Task: estimate the HSE06 on r2SCAN geometries result for a Ga atom (bonded to 4 O; 3.82 Å from the defect) at interstitial H (charge -1; as a hydroxyl; nearest metals Zn at 2.5 Å, In at 2.6 Å, Zn at 2.6 Å, In at 3.0 Å and Zn at 3.0 Å) in amorphous InGaZnO4 of low density (4.75 g/cm³) (remark: such values missed their lab check; a learned potential made the glass; it may ionize in a larger cell; metals trap two of the electrons, and in HSE06 such forms are almost never as stable as charge +1; the sign means little, as η is near 1).
Answer: nuclear quadrupole coupling constant C_Q of ⁷¹Ga 9.2 MHz